rock salt GaN with Ca on 12.5% of the cation sites and Zr on 12.5% of the cation sites, stress-free, one quasi-random Ga36Ca6Zr6N48 cell / r2SCAN+rVV10 (remark: the same calculation in HSE06 missed its lab check) / theoretical electronic band gap (counting any defect levels): 2.17 eV
Ti-doped orthorhombic Pbcn HfO2 with 25% of cation sites doped, zero stress, one Hf24Ti8O64 special quasirandom structure (SQS) / GGA-PBEsol (remark: not checked against measurements) / theoretical electronic band gap (counting any defect levels): 3.22 eV
NaCl-type Al0.75Sc0.25N with La substituting 8.33% of the cations, zero stress, one Al32Sc12La4N48 special quasirandom structure (SQS) / HSE06 on r2SCAN+rVV10 geometries (remark: this method missed its lab check) / theoretical electronic band gap (counting any defect levels): 2.39 eV
rutile-phase TiO2 containing 1 Mg in place of Ti and 1 vacant O site per 8 formula units, lowest-energy configuration found, (101) film coherently strained to RuO2, space group P1 / GGA-PBEsol (remark: not checked against measurements; for one orientation of the dopants) / theoretical electronic band gap: 2.20 eV
AlN, layered hexagonal, buckling suppressed by constraint, cation-site dopants Mg (16.7%) and Ta (8.33%), epitaxially strained to the (0001) plane of the wurtzite phase at -3% biaxial strain, single Al36Mg8Ta4N48 SQS / HSE06 on r2SCAN+rVV10 geometries (remark: this method missed its lab check) / theoretical electronic band gap (counting any defect levels): 1.60 eV
4-layer stack of H-MoTe2 in AbA CaC AbA BaB stacking, stacking sequence read from the bottom up, capital letters denote anions / optB86b-vdW (remark: not checked against measurements) / theoretical electronic band gap: 0.85 eV
vacancy-compensated Dy-doped HfO2 (monoclinic, P21/c) with 18.8% Dy on cation sites and 4.69% vacancies on O sites, zero stress, one Hf26Dy6O61 special quasirandom structure (SQS) / HSE06 on r2SCAN+rVV10 geometries (remark: not checked against measurements; 4f levels left out) / theoretical electronic band gap (counting any defect levels): 5.41 eV
tetragonal (P42/nmc) phase of ZrO2 doped with Ca on 6.25% of cation sites, with 3.12% of the O sites vacant for charge compensation, zero stress, one Zr30Ca2O62 special quasirandom structure (SQS) / r2SCAN+rVV10 (remark: not checked against measurements) / theoretical electronic band gap (counting any defect levels): 4.48 eV
GaN:Gd (16.7 cat%), layered hexagonal structure with the layers fixed flat, epitaxially strained to the (0001) plane of the wurtzite phase at +2% biaxial strain, single Ga40Gd8N48 SQS / r2SCAN+rVV10 (remark: the same calculation in HSE06 missed its lab check; 4f levels left out) / theoretical electronic band gap (counting any defect levels): 1.73 eV
zinc blende GaN with Ca on 25% of the cation sites and Zr on 25% of the cation sites, stress-free, one quasi-random Ga24Ca12Zr12N48 cell / HSE06 on r2SCAN+rVV10 geometries (remark: this method missed its lab check) / theoretical electronic band gap (counting any defect levels): 2.29 eV
vacancy-compensated Y-doped ZrO2 (monoclinic, P21/c) with 6.25% Y on cation sites and 1.56% vacancies on O sites, lattice-matched to the polar phase's (001) plane under +2% biaxial strain, own minimum-energy orientation, cation disorder from a single Zr30Y2O63 SQS / DFT-LDA (remark: not checked against measurements) / theoretical electronic band gap (counting any defect levels): 3.52 eV
anatase TiO2 with 2 Ga for Ti and 1 W for Ti in 16 formula units, lowest arrangement found, stress-free, space group P-4m2 / GGA-PBEsol (remark: not checked against measurements) / theoretical electronic band gap: 2.22 eV
orthorhombic antipolar Hf0.5Zr0.5O2 (space group No. 61, Pbca) containing samarium on 12.5% of its cation sites and charge-balancing oxygen vacancies on 3.12% of its O sites, zero stress, one Hf14Zr14Sm4O62 special quasirandom structure (SQS) / r2SCAN+rVV10 (remark: not checked against measurements; 4f levels left out) / theoretical electronic band gap (counting any defect levels): 4.15 eV
tetragonal P42/nmc Hf0.5Zr0.5O2 with Gd and Ta substituting 12.5% and 12.5% of the cations, respectively, zero stress, one Hf12Zr12Gd4Ta4O64 special quasirandom structure (SQS) / HSE (remark: not checked against measurements; the tetragonal cell is distorted, and is tetragonal only on average; 4f levels left out) / theoretical electronic band gap (counting any defect levels): 5.48 eV
polar orthorhombic (Pca21) Hf0.5Zr0.5O2 with Ca on 3.12% of the cation sites and compensating vacancies on 1.56% of the O sites, clamped to the polar phase's (001) plane at -1% biaxial strain, in its own lowest orientation, one quasi-random Zr16Hf15CaO63 cell / HSE06 on r2SCAN+rVV10 geometries (remark: not checked against measurements) / theoretical electronic band gap (counting any defect levels): 5.14 eV
an antiparallel bilayer of HfSe2 on ZrSe2 in AbC BaC stacking, sites lettered from the bottom, anions in capitals, strained to a common lattice / HSE06 on r2SCAN+rVV10 geometries (remark: not checked against measurements) / theoretical electronic band gap: 1.07 eV